* SrHfNb$_{2}$O$_{8}$ (P$\bar{3}$m1): TM (remark: doubtful) hole eff. mass (directional harmonic avg.) 3.221 mₑ
* B2 RhGa (Pm$\bar{3}$m): DFT-PBEsol (remark: without LO-TO splitting) ω$_{max}$(Γ) 193 1/cm